NbOBrI, free-standing 2D crystal, biaxially strained in plane by +1.5% by HSE06@PBE -> ionization potential 5.57 eV
WMoS₄, free-standing 2D crystal, biaxially strained in plane by +1.5% by RPBE -> ionization potential 5.51 eV